crystal	case	functional	remark	initial mean ICOHP of intact Ir–Ir backbonds, surface Ir later bonded to 3 added N [eV]	mean ICOHP of remaining iridium–iridium back bonds after the modification at surface Ir attached to 3 added N [eV]
initially bare Ir(111), after adsorbing 15.7 N per nm²	0.76 nm² cell	r2SCAN+rVV10	a rebuilt layer, which a real surface needn't reach; from a provisional projection	-1.56	-0.93